| Crystal | Space group | Functional | Result |
|---|---|---|---|
| Rb2LiUCl6 | Fm-3m, cubic | r2SCAN+U | net magnetization 0.30 μ_B/atom |
| VW7 | P4/mmm, tetragonal | DFT (r2SCAN) | ρλ product along the least favorable axis 10.8 ×10⁻¹⁶ Ω m² |
| MgRuSi2 | Cmcm | DFT (r2SCAN) | unscreened plasma energy of the conduction electrons 2.25 eV; minimum unscreened plasma energy over polarizations 2.06 eV; energy of the lowest plasmon mode 19.76 eV; solar absorptivity of the opaque material 53 %; light transmittance τv of a 10 nm layer 28 %; spectral extent of optical hyperbolicity 0.00 eV |
| Rb2Bi(ClO4)5 | P-1 | DFT (r2SCAN) | stiffness matrix element C44 8.7 GPa; stiffness matrix element C55 7.6 GPa; stiffness matrix element C66 7.4 GPa; stiffness matrix element C14 -0.3 GPa; stiffness matrix element C15 1.7 GPa; stiffness matrix element C16 0.5 GPa |
| Li2FeGaO4 | P2/m | r2SCAN+U | electric field gradient Vzz at Fe 1.93 ×10²¹ V/m²; iron electric field gradient (EFG) asymmetry parameter 0.19; electric field gradient Vzz at Ga 1.28 ×10²¹ V/m²; gallium electric field gradient (EFG) asymmetry parameter 0.64; magnitude of the Ga quadrupole coupling constant 5.29 MHz; highest nuclear quadrupole resonance frequency of gallium 2.82 MHz |
| ScMg2Bi | P4/mmm, tetragonal | DFT (r2SCAN) | average QTAIM atomic volume of Sc 15.7 Å^3; average QTAIM atomic volume of Mg 15.1 Å^3; average QTAIM atomic volume of Bi 47.5 Å^3 |
| NaEuCr2O8 | I-4, tetragonal | DFT (r2SCAN) | conduction-band effective mass parallel to the ab plane 38 m₀ |
| MnH2P2O7 | C2/c | r2SCAN+U | electric field gradient Vzz at Mn 5.53 ×10²¹ V/m²; manganese electric field gradient (EFG) asymmetry parameter 0.75; magnitude of the Mn quadrupole coupling constant 44.1 MHz; highest nuclear quadrupole resonance frequency of manganese 12.2 MHz; electric field gradient Vzz at H 2.40 ×10²¹ V/m²; hydrogen electric field gradient (EFG) asymmetry parameter 0.13 |
| C14H7N4O12Rb | P-1, triclinic | r2SCAN + SOC | spin-orbit-induced spin splitting in the valence band 0.00 meV; valence-band spin-splitting coefficient α 0.00 eV Å; conduction-band spin splitting 0.00 meV; spin-splitting strength α in the conduction band 0.00 eV Å |
| Ag2ZnF6 | P2_1/c, monoclinic | DFT (r2SCAN) | stiffness matrix element C11 111 GPa; stiffness matrix element C12 45.7 GPa; stiffness matrix element C13 47.4 GPa; stiffness matrix element C22 44.8 GPa; stiffness matrix element C23 39.8 GPa; stiffness matrix element C33 59.5 GPa |
| K3CuAu2Cl9 | P-3m1 | r2SCAN+rVV10 | formation energy -1.25 eV per atom |
| AcMoO4 | I4_1/a, tetragonal | r2SCAN+U | dNN(Mo–O) 1.84 Å; dNN(Ac–O) 2.57 Å |
| Li2Hg(HF2)F4 | C2/m | DFT (r2SCAN) | volume 10.7 A^3/atom |
| V3W5 | Im-3m, cubic | DFT (r2SCAN) | incompressibility 277 GPa |
| O1-nickel dioxide | P-3m1, trigonal | r2SCAN+U+rVV10 | stiffness matrix element C11 401 GPa; stiffness matrix element C12 93.1 GPa; stiffness matrix element C13 23.9 GPa; stiffness matrix element C33 47.1 GPa; stiffness matrix element C44 13.8 GPa; stiffness matrix element C14 -8.6 GPa |
| BaSr2MgI8 | P2/m, monoclinic | r2SCAN+rVV10 | calculated band gap 3.60 eV |
| Sc5Ge2Sb2 | Cmce, orthorhombic | DFT (r2SCAN) | intraband plasma frequency 1.62 eV; square root of the mean-square Fermi velocity 1.65 ×10⁵ m/s; interconnect figure of merit ρλ 33.8 ×10⁻¹⁶ Ω m²; minimum plasma energy ħω_p 1.30 eV; highest plasma frequency ωp in any direction 1.79 eV; product of resistivity and electron mean free path along the most favourable axis 30.0 ×10⁻¹⁶ Ω m² |
| Y4Te3Se | Cmmm, orthorhombic | r2SCAN+rVV10 | electric field gradient Vzz at Se 0.93 ×10²¹ V/m²; selenium electric field gradient (EFG) asymmetry parameter 0.99 |
| Na4MgU3N8 | R-3m, rhombohedral | DFT (r2SCAN) | electron DOS effective mass 3.7 m₀; effective density of states in the conduction band at 300 K 1.8e+20 cm⁻³; energy separation between the two lowest conduction bands 0.25 eV; effective hole mass 5.8 m₀; hole density-of-states effective mass 15 m₀; effective density of states in the valence band at 300 K 1.4e+21 cm⁻³ |
| Na3AgO2 | Ibam, orthorhombic | r2SCAN shifted to the HSE06 gap | refractive index along the a axis at 589 nm 2.01; index of refraction for b-polarized light (589 nm) 1.99; real part of the refractive index for E ∥ c at 589 nm 2.04 |
| C16H23N3O6 | P1, triclinic | hybrid DFT (HSE06) | calculated band gap 3.61 eV |
| HfMoAl | Pnma, orthorhombic | DFT (r2SCAN) | mean atoms-in-molecules (AIM) charge on Hf 1.20 e; mean atoms-in-molecules (AIM) charge on Mo -1.01 e; mean atoms-in-molecules (AIM) charge on Al -0.20 e |
| Ca3ZnAl3Ge2 | P-62m, hexagonal | DFT (r2SCAN) | rigidity modulus 45.3 GPa; Young's modulus E 109 GPa; ν 0.20; D_calc 3.65 g/cc; bulk modulus of elasticity 61.5 GPa; universal anisotropy index (5G_V/GR + KV/KR − 6) 0.24 |
| La2PdAu3Ga4 | P-4m2 | DFT (r2SCAN) | σ_abs/V for a small spherical nanoparticle in water at λ = 400–700 nm 24 μm²/μm³; σ_abs/V for a small spherical nanoparticle in water at λ = 700–1350 nm 5.2 μm²/μm³ |
| Sr2YZn4Si4 | Immm, orthorhombic | DFT (r2SCAN) | unscreened plasma energy of the conduction electrons 3.49 eV; minimum unscreened plasma energy over polarizations 1.91 eV; energy of the lowest plasmon mode 13.80 eV; solar absorptivity of the opaque material 53 %; light transmittance τv of a 10 nm layer 28 %; spectral extent of optical hyperbolicity 0.46 eV |
| Ge2VSe4 | R-3m | r2SCAN+rVV10 | occupied Se 4p band center relative to the Fermi level -3.19 eV |
| Rb2NpS3 | C2/m, monoclinic | hybrid DFT (HSE06) | calculated Eg^dir 2.60 eV |
| TiVMoCo | P4mm, tetragonal | DFT (r2SCAN) | electric field gradient Vzz at Co -4.12 ×10²¹ V/m²; cobalt electric field gradient (EFG) asymmetry parameter 0.00; magnitude of the Co quadrupole coupling constant 41.9 MHz; highest nuclear quadrupole resonance frequency of cobalt 8.97 MHz |
| Zr2TiNi4Sb4 | I-42m, tetragonal | DFT (r2SCAN) | r2SCAN band gap without spin-orbit coupling 0.65 eV |
| C15H14CoN2O4 | P-1, triclinic | r2SCAN+rVV10 shifted to the HSE06 gap | long-wavelength index of refraction 1.76; high-frequency dielectric constant 3.09; n at 589 nm 1.82; birefringence Δn at long wavelengths 0.365; optical birefringence at 589 nm 0.470; Abbe number 12 |
| CaAg2InF8 | P2/m | DFT (r2SCAN) | ρλ product along the least favorable axis 528 ×10⁻¹⁶ Ω m²; spin polarisation of the current -100 % |
| Ca2Ni3IrAs4 | P-4m2, tetragonal | DFT (r2SCAN) | d(log moment)/d(log volume) 3.54; bulk modulus of elasticity 116 GPa |